{"formula": "clean Si(001) 2×1", "case": "reaction C2H2(g) → C2H2* (addition to dangling bonds; one C atom bonds to each site) at neighbouring atoms of two dimers in one row (bare Si and bare Si), 2.36 nm² simulation cell", "xc": "r²SCAN+rVV10", "remark": "a state with two lone dangling bonds may have a lower, spin-polarized form; other bonds change too", "newly formed C-Si bond length in the product (shorter of two) [Å]": 1.91, "d(C–Si) in the product (longer of the two new bonds) [Å]": 1.91}